DFT results

Q: What does LDA give for substitutional molybdenum on the titanium site (next to 6 Al, 2 Cu and 4 Ti) in Ti6CuAl5 in No. 65 (1/18 substitution)?
A: The electronic density of states near the Fermi level (within about 0.4 eV) is 0.886 states/eV per atom.

Q: What does r2SCAN+SOC give for Os3Pd4 in No. 12?
A: The electronic density of states near the Fermi level (within about 0.4 eV) is 0.941 states/eV per atom.

Task: estimate the r2SCAN result for a neutral Co vacancy in Nb4CoAs in P4/mcc (24-atom cell).
Answer: electronic density of states near the Fermi level (within about 0.4 eV) 0.804 states/eV per atom

Q: What does r2SCAN give for substitutional manganese on the rhodium site in ScRh2NiB in No. 123 (1/12 substitution)?
A: The electronic density of states near the Fermi level (within about 0.4 eV) is 0.224 states/eV per atom, the spin polarization near EF is -33.06 %, the net magnetic moment of the simulation cell (spin only) is 2.204 μ_B and the largest local spin magnetic moment μ_spin is 2.585 μ_B.